Calculations on the (11-20) surface of MoSi3C4 in P3m1 (4.7 Å film) with MACE-MPA-0 (machine-learned potential) yield a surface energy of 2.35 J/m².

Calculations on the (110) surface of orthorhombic PdSn₄ in Ccce (11.2 Å thick film) with PBEsol yield a surface energy of 0.70 J/m².

With PW91, we obtain for the (001) surface of B20 NiSi in P2₁3 (6.8 Å thick film) (remark: doubtful: it includes the strain energy of another functional's geometry) a surface energy of 0.98 J/m².

Calculations on the (001) surface of CrB-type ScSi in Cmcm (5.5 Å thick film) with PET-OMAD-S (machine-learned potential) yield a surface energy of 1.59 J/m².

With LDA, we obtain for the (0001) surface of rhombohedral Sb (18.4 Å thick film) (remark: doubtful: it includes the strain energy of another functional's geometry) a surface energy of 0.34 J/m².

With SevenNet-0 (machine-learned potential), we obtain for the (110) surface of tetragonal InN₃ScY in I4mm (9.5 Å thick film) a surface energy of 0.77 J/m².

Calculations on the (010) surface of orthorhombic Nb₂O₅ in Pmmn (6.5 Å thick film) with PBEsol yield a surface energy of 0.82 J/m².

Calculations on the (101) surface of LaFe2Ge2 in I4/mmm (3.8 Å film) with PET-OMat-S (machine-learned potential) yield a surface energy of 1.30 J/m².

Calculations on the (001) surface of rock-salt CSc (9.3 Å thick film) with r2SCAN yield a surface energy of 1.46 J/m².

With EAM (force field), we obtain for the (101̄1) surface of rhombohedral Ag in R3̄m (4.9 Å thick film) a surface energy of 0.65 J/m². In experiments on Ag (Fm-3m), the mean surface energy is 1.14 J/m² (crystal-vapor).

Calculations on the (110) surface of tetragonal CHfNNb in P4/mmm (4.5 Å thick film) with PET-OMAD-S (machine-learned potential) yield a surface energy of 1.54 J/m².

Calculations on the (11-20) surface of Hf2CN in R-3m (8.0 Å film) with PBE (remark: doubtful: it includes the strain energy of another functional's geometry) yield a surface energy of 3.29 J/m².